Simulation summary

- boundary diffusion of Ca in fcc Rh along the Σ11 (113)[1-10] symmetric tilt boundary: RPBE (remark: the same calculation in r2SCAN missed its lab check) E_seg relative to the most stable bulk Rh site (negative = bound) -0.67 eV